| compound | case | method | remark | initial-state O 1s binding-energy shift (relative to its element's mean in the defect-free film) [eV] | initial-state O 1s binding-energy shift (relative to the same atom without the defect) [eV] |
|---|---|---|---|---|---|
| amorphous InGaZnO$_{4}$ with a low mass density of 4.75 g cm⁻³ | O atom (bonded to 1 In, 1 Ga and 1 Zn; to 2 In, 1 Ga and 1 Zn without the defect; 2.37 Å from the defect) at interstitial H (charge -1; as a hydroxyl; nearest metals In at 2.5 Å, Zn at 2.5 Å, In at 2.8 Å, Ga at 2.9 Å and In at 3.0 Å) | r2SCAN meta-GGA | not checked against measurements; a learned potential made the glass; metals trap two of the electrons, and in HSE06 such forms are almost never as stable as charge +1; without the cell's charged background, about 0.2 eV higher per unit of positive charge; with the core hole its sign may differ | -0.53 | -0.49 |